Relaxed structures from a DFT study of these cases:
- interstitial C in LiAl (Fd-3m)
- interstitial C next to a vacancy of Li in LiAl (Fd-3m)
- the rearranged defect that replaces one Al with C in LiAl (Fd-3m)

They can include metastable forms and reference structures, such as a clean host or a free molecule. Learned potentials proposed many of the starting structures, and made any amorphous part.

A periodic cell (Al127CLi128), relaxed in r2SCAN:
256
Lattice="0 12.6885 12.6885 12.6885 0 12.6885 12.6885 12.6885 0" pbc="T T T"
Li 0.026 0.044 0.026
Li 3.184 3.178 0.009
Li 4.781 4.8 1.512
Li 7.987 8.017 1.529
Li 11.098 11.121 1.596
Li 1.693 1.631 1.693
Li 9.49 6.407 3.142
Al 6.433 6.451 3.083
Li 6.373 9.501 3.143
Li 0.009 3.178 3.184
Al 9.514 9.522 3.197
Li 12.682 9.527 3.167
Li 9.525 12.695 3.173
Al 12.69 12.694 3.18
Li 6.212 3.332 3.305
Al 3.404 3.055 3.404
Li 3.929 5.515 3.929
Li 8.005 4.8 4.735
Li 4.758 1.413 4.758
C 4.758 3.605 4.758
Li 1.512 4.8 4.781
Al 7.884 7.898 4.786
Li 11.101 7.937 4.751
Li 4.758 7.97 4.758
Li 7.935 11.108 4.753
Al 11.1 11.098 4.757
Li 14.258 11.091 4.761
Al 14.268 14.244 4.777
Li 11.115 14.266 4.767
Li 5.587 5.515 5.587
Al 6.112 3.055 6.112
Li 3.305 3.332 6.212
Li 9.507 3.178 6.332
Al 9.531 6.345 6.335
Li 9.484 9.479 6.335
Al 12.681 9.504 6.347
Al 6.342 9.552 6.342
Li 6.345 12.68 6.345
Al 9.522 12.687 6.349
Li 9.524 15.858 6.348
Al 3.083 6.451 6.433
Li 3.143 9.501 6.373
Li 15.854 9.51 6.35
Al 15.841 12.637 6.363
Li 12.687 12.67 6.36
Al 12.694 15.848 6.351
Al 7.744 4.792 7.744
Li 7.823 1.631 7.823
Li 7.79 7.807 7.79
Li 11.116 4.757 7.92
Al 4.786 7.898 7.884
Al 11.103 7.906 7.923
Li 14.271 7.921 7.934
Li 4.753 11.108 7.935
Al 7.931 11.104 7.931
Li 11.088 11.075 7.937
Al 14.266 11.07 7.939
Li 17.443 11.091 7.947
Al 17.428 14.244 7.937
Li 7.935 14.27 7.935
Al 11.103 14.273 7.935
Li 14.315 14.29 7.89
Li 11.117 17.448 7.926
Al 14.281 17.449 7.924
Li 4.735 4.8 8.005
Li 1.529 8.017 7.987
Al 9.444 3.184 9.444
Li 9.434 6.308 9.434
Li 9.49 0.044 9.49
Li 6.332 3.178 9.507
Al 6.335 6.345 9.531
Al 12.692 6.335 9.513
Li 3.142 6.407 9.49
Al 3.197 9.522 9.514
Li 6.335 9.479 9.484
Al 9.492 9.47 9.492
Li 12.684 9.483 9.521
Al 15.857 9.504 9.523
Li 19.037 9.527 9.523
Li 3.173 12.695 9.525
Al 6.349 12.687 9.522
Li 9.521 12.679 9.521
Al 12.691 12.678 9.514
Li 15.845 12.67 9.518
Al 19.025 12.694 9.515
Al 15.854 15.848 9.511
Li 6.348 15.858 9.524
Al 9.519 15.863 9.519
Li 12.703 15.866 9.502
Li 9.521 19.032 9.521
Al 12.686 19.025 9.519
Li 11.102 1.632 11.102
Li 7.92 4.757 11.116
Al 11.102 4.764 11.102
Li 14.285 4.757 11.089
Li 4.751 7.937 11.101
Al 7.923 7.906 11.103
Li 11.102 7.885 11.102
Al 14.282 7.906 11.102
Li 17.454 7.937 11.104
Li 1.596 11.121 11.098
Al 4.757 11.098 11.1
Li 7.937 11.075 11.088
Al 11.102 11.069 11.102
Li 14.268 11.075 11.117
Al 17.447 11.098 11.105
Li 20.608 11.121 11.106
Li 4.767 14.266 11.115
Al 7.935 14.273 11.103
Li 11.102 14.274 11.102
Al 14.27 14.273 11.101
Li 17.438 14.266 11.09
Al 20.609 14.288 11.093
Li 7.926 17.448 11.117
Li 14.279 17.448 11.088
Al 11.102 17.452 11.102
Al 17.427 17.452 11.092
Li 11.102 20.611 11.102
Al 14.266 20.636 11.098
Al 9.513 6.335 12.692
Al 15.87 6.345 12.674
Li 19.063 6.407 12.715
Li 3.167 9.527 12.682
Al 6.347 9.504 12.681
Li 9.521 9.483 12.684
Al 12.712 9.47 12.712
Li 15.87 9.479 12.721
Al 19.007 9.522 12.691
Al 3.18 12.694 12.69
Li 6.36 12.67 12.687
Al 9.514 12.678 12.691
Li 12.684 12.679 12.684
Al 15.856 12.687 12.683
Li 19.032 12.695 12.68
Al 22.205 12.721 12.688
Al 6.351 15.848 12.694
Li 9.502 15.866 12.703
Al 12.686 15.863 12.686
Li 15.857 15.858 12.681
Al 19.02 15.863 12.685
Li 22.197 15.861 12.696
Al 9.519 19.025 12.686
Li 12.684 19.032 12.684
Al 15.851 19.036 12.685
Li 19.022 19.027 12.681
Al 12.68 22.227 12.68
Al 12.761 3.184 12.761
Li 12.771 6.308 12.771
Li 11.089 4.757 14.285
Li 7.934 7.921 14.271
Al 11.102 7.906 14.282
Al 17.418 7.898 14.321
Li 4.761 11.091 14.258
Al 7.939 11.07 14.266
Li 11.117 11.075 14.268
Al 14.274 11.104 14.274
Li 17.452 11.108 14.27
Al 20.626 11.11 14.267
Al 4.777 14.244 14.268
Li 7.89 14.29 14.315
Al 11.101 14.273 14.27
Li 14.27 14.27 14.27
Al 17.444 14.276 14.273
Li 20.614 14.286 14.28
Al 23.8 14.288 14.284
Al 7.924 17.449 14.281
Li 11.088 17.448 14.279
Al 14.272 17.447 14.272
Li 17.439 17.449 14.272
Al 20.615 17.445 14.279
Al 11.098 20.636 14.266
Li 14.265 20.627 14.265
Al 17.443 20.617 14.269
Al 14.273 23.795 14.273
Li 14.415 7.807 14.415
Al 14.461 4.792 14.461
Al 6.363 12.637 15.841
Li 9.518 12.67 15.845
Al 12.674 6.345 15.87
Li 6.35 9.51 15.854
Al 9.523 9.504 15.857
Li 12.721 9.479 15.87
Al 15.863 9.552 15.863
Al 12.683 12.687 15.856
Li 15.86 12.68 15.86
Al 19.035 12.694 15.858
Al 9.511 15.848 15.854
Li 12.681 15.858 15.857
Al 15.859 15.86 15.859
Li 19.028 15.86 15.865
Al 22.209 15.863 15.874
Al 12.685 19.036 15.851
Li 15.857 19.037 15.857
Al 19.031 19.031 15.862
Li 22.212 19.027 15.871
Al 15.856 22.199 15.856
Li 15.863 25.351 15.863
Al 14.321 7.898 17.418
Li 7.947 11.091 17.443
Al 11.105 11.098 17.447
Al 17.447 11.109 17.447
Al 7.937 14.244 17.428
Li 11.09 14.266 17.438
Al 14.273 14.276 17.444
Li 17.447 14.269 17.447
Al 20.62 14.276 17.45
Li 14.272 17.449 17.439
Al 17.447 17.449 17.447
Al 11.092 17.452 17.427
Al 14.269 20.617 17.443
Li 17.447 20.623 17.447
Al 20.624 20.617 17.45
Al 17.447 23.762 17.447
Li 11.104 7.937 17.454
Li 14.27 11.108 17.452
Li 20.621 17.449 17.455
Al 23.801 17.452 17.466
Li 9.523 9.527 19.037
Al 12.691 9.522 19.007
Al 9.515 12.694 19.025
Li 12.68 12.695 19.032
Al 15.858 12.694 19.035
Al 12.685 15.863 19.02
Li 15.865 15.86 19.028
Al 19.034 15.86 19.034
Li 12.681 19.027 19.022
Al 15.862 19.031 19.031
Li 19.037 19.037 19.037
Al 22.209 19.036 19.042
Al 19.037 22.199 19.037
Li 19.03 25.351 19.03
Li 12.715 6.407 19.063
Li 11.106 11.121 20.608
Al 14.267 11.11 20.626
Al 11.093 14.288 20.609
Li 14.28 14.286 20.614
Al 17.45 14.276 20.62
Al 14.279 17.445 20.615
Li 17.455 17.449 20.621
Al 20.621 17.447 20.621
Al 17.45 20.617 20.624
Li 20.628 20.627 20.628
Al 23.795 20.636 20.627
Al 20.62 23.795 20.62
Al 12.688 12.721 22.205
Li 12.696 15.861 22.197
Al 15.874 15.863 22.209
Li 15.871 19.027 22.212
Al 19.042 19.036 22.209
Al 22.213 22.227 22.213
Li 25.35 22.245 22.231
Al 14.284 14.288 23.8
Al 17.466 17.452 23.801
Al 20.627 20.636 23.795
Al 23.791 23.837 23.791
Li 22.231 22.245 25.35

A periodic cell (Al127CLi128), relaxed in r2SCAN:
256
Lattice="0 12.6885 12.6885 12.6885 0 12.6885 12.6885 12.6885 0" pbc="T T T"
Li 6.359 6.362 0.001
Li 1.581 1.589 1.584
Li 4.784 4.763 1.563
Li 7.928 7.926 1.591
Li 11.127 11.116 1.611
Al 3.218 3.139 3.075
Al 6.346 6.334 3.182
Li 9.508 6.353 3.163
Li 6.359 9.515 3.155
Al 9.525 9.522 3.182
Li 12.692 9.525 3.179
Al 12.712 12.716 3.211
Li 6.27 3.213 3.252
Li 0.176 3.259 3.309
Li 3.27 6.216 3.301
Li 14.293 11.113 4.745
Li 4.767 4.697 4.819
Li 7.937 4.758 4.758
Al 7.922 7.92 4.753
Li 11.105 7.928 4.758
Li 4.784 7.953 4.754
Li 7.934 11.108 4.754
Al 11.11 11.119 4.759
Al 14.387 14.249 4.777
Li 11.058 14.294 4.758
C 12.711 17.386 4.819
Li 4.617 1.747 4.923
Li 2.044 4.42 5.097
Al 12.769 15.994 6.211
Li 6.338 0.027 6.345
Li 0.176 6.208 6.257
Li 6.27 6.264 6.303
Al 9.523 6.346 6.346
Li 9.516 9.511 6.332
Al 12.694 9.518 6.336
Li 15.868 9.532 6.344
Al 15.885 12.629 6.346
Li 6.332 12.666 6.345
Al 9.51 12.709 6.341
Li 12.742 12.741 6.322
Al 6.432 3.154 6.362
Li 9.507 3.157 6.359
Al 3.218 6.442 6.377
Li 3.201 9.514 6.384
Al 6.364 9.531 6.351
Li 14.475 14.526 7.678
Li 4.617 4.594 7.77
Al 11.121 14.371 7.833
Li 7.956 1.567 7.949
Al 7.947 4.749 7.929
Li 11.103 4.756 7.93
Li 1.581 7.933 7.927
Al 4.79 7.949 7.941
Li 7.913 7.905 7.92
Al 11.112 7.926 7.925
Li 14.276 7.931 7.929
Li 4.769 11.096 7.947
Al 7.95 11.112 7.932
Li 11.124 11.114 7.912
Al 14.276 11.098 7.923
Li 17.454 11.097 7.947
Al 17.441 14.314 7.891
Li 11.058 17.447 7.911
Li 7.897 14.25 7.955
Al 14.387 17.428 7.956
Al 12.732 12.766 9.439
Li 6.338 3.171 9.489
Al 9.53 3.181 9.527
Li 12.692 3.18 9.527
Al 6.336 6.317 9.499
Li 9.519 6.33 9.51
Al 12.696 6.335 9.521
Li 15.866 6.345 9.529
Li 3.219 6.353 9.499
Al 3.183 9.519 9.521
Li 6.363 9.522 9.523
Al 9.533 9.514 9.512
Li 12.697 9.508 9.505
Al 15.844 9.518 9.52
Li 19.031 9.532 9.535
Li 3.162 12.682 9.523
Al 6.352 12.676 9.529
Li 9.562 12.723 9.482
Li 15.843 12.74 9.465
Al 19.019 12.694 9.511
Li 6.332 15.86 9.539
Al 9.51 15.864 9.496
Li 12.742 15.883 9.463
Al 12.712 18.994 9.489
Al 15.885 15.859 9.576
Li 11.116 1.604 11.11
Li 14.3 4.749 11.123
Li 7.932 4.759 11.105
Al 11.102 4.752 11.109
Li 4.775 7.935 11.089
Al 7.945 7.92 11.105
Li 11.11 7.919 11.101
Al 14.277 7.927 11.104
Li 17.439 7.942 11.106
Li 1.589 11.101 11.104
Al 4.754 11.102 11.103
Li 7.981 11.1 11.105
Al 11.126 11.109 11.096
Li 14.257 11.111 11.094
Al 17.43 11.105 11.1
Li 20.634 11.107 11.098
Li 4.769 14.258 11.109
Al 7.95 14.273 11.093
Li 11.124 14.293 11.091
Al 14.276 14.282 11.107
Li 17.454 14.258 11.108
Al 20.624 14.274 11.102
Al 11.11 17.445 11.086
Al 17.459 17.442 11.111
Li 7.934 17.451 11.097
Li 14.293 17.46 11.092
Li 11.127 20.593 11.089
Al 14.275 20.611 11.088
Al 12.688 3.199 12.696
Li 6.334 6.345 12.671
Al 9.527 6.34 12.719
Li 12.71 6.312 12.679
Al 15.875 6.354 12.676
Li 3.164 9.521 12.684
Al 6.353 9.528 12.677
Li 9.564 9.478 12.727
Al 12.707 9.462 12.742
Li 15.838 9.478 12.726
Al 19.027 9.521 12.684
Al 3.183 12.684 12.686
Li 6.363 12.682 12.682
Al 9.533 12.693 12.691
Li 12.697 12.7 12.697
Al 15.844 12.684 12.686
Li 19.031 12.67 12.672
Al 22.23 12.702 12.702
Li 25.365 12.698 12.701
Li 3.201 15.82 12.691
Al 6.364 15.854 12.674
Li 9.516 15.873 12.694
Al 12.694 15.869 12.687
Li 15.868 15.86 12.673
Al 19.024 15.862 12.68
Li 22.219 15.862 12.708
Al 9.525 19.023 12.683
Li 12.692 19.026 12.68
Al 15.869 19.039 12.684
Li 9.532 22.201 12.692
Al 12.696 22.205 12.688
Al 14.352 4.743 14.214
Li 7.899 7.959 14.246
Al 20.578 17.433 14.25
Al 17.461 7.913 14.292
Li 4.775 11.116 14.27
Al 7.945 11.099 14.285
Li 11.11 11.104 14.286
Al 14.277 11.101 14.278
Li 17.439 11.098 14.263
Al 20.626 11.103 14.269
Al 4.79 14.264 14.256
Li 7.913 14.284 14.299
Al 11.112 14.28 14.279
Li 14.276 14.276 14.274
Al 17.441 14.264 14.264
Li 20.586 14.26 14.258
Al 23.82 14.312 14.318
Li 11.105 17.447 14.277
Al 14.283 17.449 14.274
Li 17.45 17.445 14.26
Al 7.922 17.452 14.285
Al 11.11 20.617 14.276
Li 14.278 20.618 14.275
Al 17.449 20.628 14.265
Al 14.275 23.806 14.282
Li 11.12 4.797 14.352
Al 11.161 7.815 14.39
Li 14.258 7.782 14.423
Li 22.205 12.692 15.848
Li 19.022 15.848 15.846
Al 22.119 15.846 15.839
Li 22.047 19.083 15.81
Li 6.334 9.534 15.86
Al 9.527 9.486 15.865
Li 12.71 9.525 15.893
Al 15.875 9.529 15.851
Li 3.219 12.706 15.852
Al 6.336 12.706 15.888
Li 9.519 12.695 15.875
Al 12.696 12.684 15.87
Li 15.866 12.676 15.86
Al 19.019 12.674 15.86
Al 9.523 15.859 15.859
Li 12.694 15.865 15.865
Al 15.867 15.858 15.859
Al 12.696 19.031 15.863
Li 15.871 19.038 15.856
Al 19.019 19.041 15.853
Al 15.869 22.209 15.854
Al 12.977 6.064 16.141
Li 11.12 7.853 17.408
Li 7.932 11.1 17.446
Al 17.452 11.096 17.442
Al 20.577 14.248 17.432
Li 11.103 14.275 17.449
Al 14.283 14.273 17.45
Li 17.449 14.261 17.445
Al 11.103 17.446 17.448
Li 14.287 17.446 17.447
Al 17.448 17.447 17.447
Li 20.576 17.447 17.447
Al 23.474 17.456 17.437
Al 14.283 20.62 17.444
Li 17.45 20.633 17.448
Al 14.352 7.991 17.462
Al 11.102 11.096 17.452
Li 14.3 11.082 17.456
Al 7.947 14.276 17.456
Al 20.578 20.644 17.46
Al 17.459 23.782 17.451
Al 12.688 9.508 19.006
Al 9.53 12.678 19.024
Li 12.692 12.678 19.025
Al 15.867 12.681 19.038
Al 12.696 15.861 19.032
Li 15.871 15.855 19.038
Al 19.019 15.853 19.04
Li 12.694 19.028 19.028
Al 15.867 19.035 19.035
Li 19.022 19.048 19.045
Al 22.119 19.055 19.048
Al 19.024 22.213 19.031
Li 22.219 22.186 19.031
Li 22.055 15.818 19.075
Li 11.116 11.095 20.601
Al 14.27 11.093 20.618
Al 11.111 14.272 20.621
Li 14.275 14.273 20.621
Al 17.45 14.265 20.629
Al 14.283 17.443 20.62
Li 17.449 17.448 20.632
Al 20.577 17.462 20.645
Al 17.441 20.629 20.629
Li 20.586 20.635 20.633
Al 23.82 20.575 20.581
Al 20.624 23.791 20.619
Li 9.532 12.683 22.21
Al 12.692 12.684 22.21
Al 15.867 15.855 22.212
Al 19.019 19.033 22.219
Li 22.205 19.045 22.201
Al 22.23 22.192 22.192
Li 25.365 22.193 22.195
Al 14.27 14.275 23.8
Al 17.452 17.451 23.797
Al 20.626 20.625 23.791
Al 23.796 23.788 23.794

A periodic cell (Al127CLi128), relaxed in r2SCAN:
256
Lattice="0 12.6885 12.6885 12.6885 0 12.6885 12.6885 12.6885 0" pbc="T T T"
Li 9.538 9.528 0.039
Li 1.49 1.503 1.361
Li 4.944 4.715 1.509
Li 7.935 7.941 1.603
Li 11.156 11.151 1.644
Al 3.117 3.147 2.764
Li 3.16 0.124 3.168
Li 0.091 3.145 3.165
Li 3.227 6.271 3.152
Li 9.463 6.298 3.181
Al 6.297 6.36 3.153
Li 6.334 9.494 3.165
Al 9.536 9.534 3.189
Al 12.796 12.793 3.218
C 3.111 3.057 4.638
Li 7.712 4.551 4.584
Li 4.765 1.82 4.681
Li 4.623 4.495 4.703
Al 7.893 7.908 4.748
Li 4.717 7.915 4.764
Li 11.089 7.902 4.76
Li 7.919 11.101 4.754
Li 14.315 11.126 4.775
Al 11.153 11.152 4.759
Li 11.118 14.304 4.77
Li 1.747 4.594 4.872
Al 14.425 14.424 4.975
Li 6.209 6.165 6.201
Li 6.315 0.047 6.323
Li 9.45 3.175 6.333
Li 0.037 6.308 6.334
Al 9.468 6.298 6.301
Al 6.333 9.51 6.333
Li 9.514 9.518 6.306
Al 12.69 9.514 6.337
Al 9.518 12.691 6.337
Li 12.77 12.767 6.342
Al 3.183 6.345 6.399
Li 3.166 9.493 6.372
Li 15.863 9.531 6.366
Al 15.872 12.649 6.418
Li 9.533 15.861 6.366
Al 12.621 15.852 6.426
Al 6.364 3.152 6.479
Li 3.377 3.285 6.568
Li 11.074 4.764 7.911
Li 1.568 7.929 7.936
Al 4.766 7.909 7.924
Li 7.896 7.883 7.858
Al 11.08 7.917 7.893
Li 14.27 7.937 7.932
Li 4.763 11.091 7.926
Al 7.928 11.092 7.903
Li 11.121 11.116 7.903
Li 7.94 14.27 7.931
Li 7.948 1.55 7.97
Li 4.813 4.816 8.037
Al 7.919 4.756 7.951
Al 14.272 11.078 7.953
Li 17.468 11.094 7.962
Al 17.478 14.234 8.004
Al 11.078 14.265 7.955
Li 14.296 14.295 7.963
Li 11.084 17.47 7.96
Al 14.262 17.456 7.969
Al 9.513 3.184 9.517
Li 12.672 3.179 9.507
Li 9.495 6.349 9.499
Li 3.152 6.376 9.529
Al 12.672 6.354 9.502
Li 15.865 6.355 9.514
Al 3.185 9.506 9.508
Li 6.351 9.497 9.495
Al 9.51 9.511 9.486
Li 12.666 9.502 9.509
Al 15.855 9.509 9.525
Li 3.174 12.675 9.509
Al 6.357 12.672 9.5
Li 9.509 12.667 9.504
Al 12.681 12.681 9.531
Li 15.857 12.663 9.534
Li 19.068 15.838 9.533
Li 6.359 15.861 9.517
Al 9.517 15.853 9.518
Li 12.661 15.864 9.53
Al 15.868 15.859 9.546
Al 12.681 19.034 9.546
Al 6.372 6.37 9.554
Al 19.046 12.666 9.561
Li 11.08 1.59 11.076
Li 7.949 4.759 11.112
Al 11.08 4.757 11.078
Li 14.269 4.782 11.088
Li 4.76 7.946 11.112
Al 7.945 7.947 11.12
Li 11.071 7.945 11.087
Al 14.283 7.933 11.092
Li 17.452 7.94 11.097
Li 1.598 11.087 11.082
Al 4.758 11.087 11.081
Li 7.947 11.082 11.099
Al 11.083 11.098 11.114
Li 14.261 11.08 11.106
Al 17.453 11.088 11.114
Li 20.638 11.088 11.125
Li 4.775 14.254 11.072
Al 7.949 14.273 11.068
Li 11.072 14.262 11.116
Al 14.271 14.273 11.112
Li 17.451 14.259 11.107
Al 20.64 14.266 11.12
Li 14.267 17.445 11.107
Li 7.958 17.461 11.076
Al 11.082 17.452 11.119
Al 17.455 17.455 11.109
Li 11.088 20.618 11.13
Al 14.269 20.635 11.114
Al 12.656 3.193 12.624
Li 12.652 6.367 12.63
Al 3.203 12.681 12.639
Al 6.381 15.846 12.588
Li 9.539 3.176 12.698
Al 9.527 6.346 12.703
Al 15.876 6.348 12.661
Li 6.351 6.352 12.689
Li 3.173 9.535 12.694
Al 6.344 9.526 12.699
Li 9.52 9.518 12.733
Al 12.677 9.503 12.696
Li 15.861 9.502 12.691
Al 19.03 9.516 12.691
Li 6.376 12.687 12.656
Al 9.478 12.705 12.721
Li 12.682 12.683 12.689
Al 15.856 12.677 12.692
Li 19.038 12.676 12.691
Al 22.228 12.685 12.702
Li 9.474 15.856 12.717
Al 12.678 15.858 12.69
Li 15.864 15.862 12.682
Al 19.037 15.859 12.691
Al 9.493 19.015 12.715
Li 12.682 19.037 12.69
Al 15.859 19.037 12.69
Li 6.389 19.057 12.678
Al 12.688 22.222 12.704
Al 14.23 4.795 14.154
Al 4.825 14.287 14.177
Li 11.135 4.763 14.285
Li 7.926 7.934 14.289
Al 11.12 7.911 14.306
Li 14.273 7.895 14.269
Al 17.452 7.925 14.257
Li 4.746 11.131 14.274
Al 7.911 11.107 14.301
Li 11.094 11.117 14.295
Al 14.268 11.092 14.278
Li 17.444 11.091 14.277
Al 20.624 11.103 14.287
Al 11.101 14.27 14.278
Li 14.269 14.274 14.27
Al 17.446 14.271 14.273
Li 20.623 14.273 14.271
Al 23.829 14.277 14.27
Al 7.868 17.41 14.303
Al 14.272 17.445 14.274
Li 17.448 17.449 14.271
Al 20.622 17.445 14.277
Li 11.1 17.451 14.274
Al 11.097 20.612 14.292
Li 14.275 20.621 14.274
Al 17.444 20.622 14.277
Al 14.285 23.832 14.27
Li 7.776 14.406 14.403
Al 12.735 6.299 15.892
Al 9.518 9.513 15.865
Li 12.708 9.5 15.887
Al 15.855 9.502 15.85
Al 6.3 12.691 15.877
Li 9.466 12.74 15.878
Al 12.691 12.688 15.866
Li 15.857 12.686 15.857
Al 19.03 12.691 15.862
Li 22.214 12.707 15.867
Al 9.54 15.857 15.859
Li 12.679 15.858 15.86
Al 15.861 15.859 15.857
Li 19.032 15.858 15.857
Al 22.215 15.856 15.85
Al 12.695 19.03 15.865
Li 15.858 19.032 15.859
Al 19.031 19.031 15.866
Li 22.211 19.018 15.875
Li 12.708 22.21 15.868
Al 15.854 22.213 15.852
Li 19.009 22.224 15.873
Li 11.122 7.908 17.436
Li 7.915 11.113 17.439
Al 11.092 11.112 17.445
Li 14.286 11.094 17.447
Al 17.438 11.094 17.443
Al 7.846 14.34 17.425
Al 14.276 14.276 17.449
Li 17.443 14.276 17.448
Al 20.624 14.281 17.447
Al 11.105 17.438 17.446
Li 14.275 17.442 17.448
Al 17.445 17.444 17.447
Li 20.627 17.434 17.445
Al 23.804 17.417 17.45
Al 14.282 20.622 17.447
Li 17.434 20.63 17.445
Al 20.615 20.621 17.446
Al 17.411 23.804 17.449
Al 14.316 7.895 17.463
Li 11.101 14.278 17.458
Li 9.52 9.516 19.019
Al 12.691 9.512 19.011
Al 9.487 12.71 19.001
Li 12.688 12.686 19.029
Al 15.86 12.687 19.032
Li 19.03 12.685 19.024
Al 12.69 15.862 19.036
Li 15.86 15.861 19.04
Al 19.035 15.861 19.033
Li 12.69 19.028 19.025
Al 15.863 19.034 19.033
Li 19.032 19.033 19.025
Al 22.21 19.028 19.018
Al 19.023 22.214 19.021
Li 11.089 11.109 20.584
Al 14.271 11.091 20.613
Al 11.082 14.276 20.605
Li 14.272 14.274 20.621
Al 17.452 14.271 20.617
Al 14.273 17.451 20.618
Li 17.454 17.452 20.623
Al 20.627 17.452 20.616
Al 17.453 20.627 20.617
Li 20.618 20.623 20.594
Al 23.803 20.608 20.601
Al 20.612 23.801 20.602
Al 12.677 12.681 22.193
Al 15.862 15.864 22.197
Al 19.045 19.047 22.197
Li 22.21 19.055 22.205
Li 19.052 22.207 22.212
Al 22.207 22.201 22.189
Li 25.363 22.198 22.198
Li 22.205 25.359 22.202
Al 14.268 14.268 23.765
Al 17.464 17.459 23.764
Al 20.637 20.631 23.796
Al 23.779 23.774 23.776
Li 15.884 15.864 25.336
Li 25.337 25.332 25.307
